First-principles data

the gas-phase protolysis Co(EtCp)2 + N2H4 → Co(NH2NH)(EtCp) + EtCpH, EtCpH: 1-ethylcyclopentadiene; ωB97X-D3(BJ); reacting Co-C bond length in reactant 1: 2.08 angstrom; Mayer bond index for the Co-C bond that reacts in the first reactant: 2.16; Hirshfeld charge q_Co in reactant 1: 0.11 e; d(H–N) of the reacting bond in the second reactant: 1.02 angstrom; MBO(H–N) for the reacting bond in the second reactant: 0.99
gas-phase ligand-exchange reaction Co(CH2CHCH2)(CO)3 + AlH(CH3)2 → CoH(CO)3 + Al(CH2CHCH2)(CH3)2; ωB97X-D3(BJ); reacting Co-C bond length in reactant 1: 1.99 angstrom; Mayer bond index for the Co-C bond that reacts in the first reactant: 1.93; Hirshfeld charge q_Co in reactant 1: -0.02 e; d(Al–H) of the reacting bond in the second reactant: 1.59 angstrom; MBO(Al–H) for the reacting bond in the second reactant: 0.94; Hirshfeld atomic charge q(Al) in the second reactant: 0.55 e